Calculated properties

L12 AlFe₃, neutral v_Al defect, 32-atom cell
functional: PBEsol
density of states within about 0.4 eV of the Fermi level: 0.788 states/eV per atom
spin polarisation near the Fermi level: -21.34 %
largest spin moment on one atom: 2.347 μB

ruthenium metal (Ru), (101̄0) slab, 14.1 Å film
functional: MACE-MPA-0 (machine-learned potential)
surface energy: 2.87 J/m²